Task: estimate the GGA-PBEsol result for GaSiCN (space group P3m1, trigonal).
Answer: calculated band gap 2.8 eV